Calculated properties

When NH3(ads) → NH2(ads) + H(ads) on Me-amd-precovered (1.9 nm⁻²) Ru(0001) (1.59 nm² cell, Me-amd: N,N'-dimethylacetamidinate) is calculated with RPBE//rev-vdW-DF2, the activation barrier from the adsorbed reactant is 1.20 eV and the reverse activation barrier from the separately adsorbed products is 1.60 eV.

When the reaction HCOOH* → HCOO* + H* on Ir(211) precovered with 1.6 (MeCp) per nm² (1.82 nm² cell) is calculated with rev-vdW-DF2 (remark: this method missed its lab check on clean surfaces' barriers), the activation barrier from the adsorbed reactant is 0.17 eV and the reverse activation barrier from the separately adsorbed products is 1.40 eV.

We ran optB88-vdW//rev-vdW-DF2 on the elementary step CHCHCCHC* + * → CHCHCCH* + C* on Rh(100) (remark: the same calculation in rev-vdW-DF2 missed its lab check) and found that its activation barrier from the adsorbed reactant is 1.14 eV.

We ran r2SCAN+rVV10//rev-vdW-DF2 on cyclo[C(CH2CH3)(SiI)CHCHCHCH]* decomposition to adsorbed ethylcyclopentadienyl and SiI* over Co/Si-terminated CoSi2(110) (remark: the same calculation in rev-vdW-DF2 missed its lab check; the barrier may be too low, as DFT didn't follow the whole path) and found that its activation barrier from the adsorbed reactant is 0.81 eV.

When CCCCC(ads) → CCC(ads) + C2(ads) on Al/Cu-terminated θ CuAl2(101) is calculated with rev-vdW-DF2 (remark: this method missed its lab check; the surface itself rearranges), the activation barrier from the adsorbed reactant is 1.63 eV.

We ran RPBE//rev-vdW-DF2 on H2(ads) → 2 H(ads) on Mo(321) with 7.2 preadsorbed Cl atoms per nm² (supercell area of 1.11 nm²) and found that its activation barrier from the adsorbed reactant is 0.19 eV, its reverse activation barrier from the separately adsorbed products is 0.84 eV, its energy of the transition state relative to the gas-phase reactant is 0.14 eV and its energy of the transition state less that on the clean surface, both relative to the gas is 0.38 eV.

We ran rev-vdW-DF2 on SiI2* dissociation to SiI* and I* on Mo/Si-terminated t-MoSi2(110) (remark: this method missed its lab check; the saddle has no imaginary mode on a rigid slab) and found that its activation barrier from the adsorbed reactant is 0.01 eV and its energy of the transition state relative to the gas-phase reactant is -3.37 eV.

We ran rev-vdW-DF2 on AlH3F(ads) → AlH3(ads) + F(ads) on RuAl(110) with mixed Al/Ru termination (remark: this method missed its lab check; the top lies below the separated reactants or products) and found that its activation barrier from the adsorbed reactant is 0.46 eV.

When decomposition of SiH3CH3* to CH3* + SiH3* on C54-structured TiSi2(111) with Si termination and a precoverage of 1.7 C6H6/nm² (supercell area of 1.82 nm²) is calculated with RPBE//rev-vdW-DF2 (remark: an adsorbed state may be short-lived; the reactant is unbound in this method, so this means little), the activation barrier from the adsorbed reactant is 0.79 eV.

When the reaction Ni(CH2CHCH2)(Cp)* → Ni(Cp)* + CH2CHCH2* on Ni/Si-terminated NiSi(111) precovered with 1.7 CH2CHCH2 per nm² (supercell area of 1.16 nm²) is calculated with rev-vdW-DF2 (remark: this method missed its lab check on clean surfaces' barriers; only an estimate, as no saddle converged), the activation barrier from the adsorbed reactant is 0.45 eV and the energy of the transition state relative to the gas-phase reactant is -1.41 eV.